Simulation summary

formula & symmetry & functional & remark & formation energy [eV/atom] & measured \\
\hline
IrCuAl₄ & I422 & rSCAN & doubtful: it includes the strain energy of another functional's geometry & -0.44 & - \\
CoMn₃Ni₄ & P4/mmm & MACE-MPA-0 (machine-learned potential) & not the ground state & -0.01 & - \\
copper(I) arsenide & P6₃22 & MACE-MPA-0 (machine-learned potential) & - & 0.17 & Cu3As (phase not stated): formation enthalpy -2.8 kcal/mol (298 K) \\
ordered LiSn₀.₅Ge₀.₅Se₂ & Cm & hybrid DFT (HSE06) & - & -0.76 & - \\
chalcopyrite ZnSiP2 & I-42d & GAM & - & -0.22 & formation enthalpy -123.9 kJ/mol \\
Cs₂Rb₃AgO₂Te & Pmm2 & DFT (r2SCAN) & - & -1.11 & - \\
ReTiMoS₆ & P3m1 & DFT (LDA) & doubtful: it includes the strain energy of another functional's geometry & -0.96 & - \\
HgIn₂Se₂ & R3̄m & DFT (PBEsol) & doubtful: it relaxed to a cell whose proportions differ from the given one's by over 8% & -0.32 & - \\
ordered TaVGe₀.₅Si₀.₅ & P4mm & optPBE-vdW & - & -0.42 & - \\
Ti₆PtAl & Pm3̄ & PET-MAD-S 1.6 (machine-learned potential) & - & -0.46 & - \\
Al2Sn2Si2O11 & P-1 & HSE06+D3(BJ) & - & -2.38 & - \\
AuInPd2 & P4/mmm & DFT (r2SCAN) & - & -0.43 & - \\
InSnO₂ & R3̄m & DFT (LDA) & - & -1.55 & - \\
In₃AsS₃ & Cm & MACE-MPA-0+D3(BJ) (machine-learned potential) & - & -0.47 & - \\
MgTlInZnF₆ & F4̄3m & vdW-DF2 & - & -2.75 & - \\
GdPdZn₂Al & Imm2 & DFT (r2SCAN) & - & -0.55 & - \\